Simulation summary

When V3IrNi3Si5 (vanadium iridium nickel silicide) (R3m, No. 160) is calculated with MACE-MPA-0 (machine-learned potential) (remark: without LO-TO splitting), the highest zone-center phonon frequency is 316 cm-1.
We ran vdW-DF3-opt2 on ordered KBr0.5I0.5 (P4/mmm, No. 123) and found that its hole mass (harmonic mean over directions) is 1.046 m_e, its shear modulus (Hill average) is 7.68 GPa, its Young's modulus (Hill average) is 19.61 GPa, its elastic constant C11 is 24.72 GPa and its elastic constant C12 is 16.16 GPa.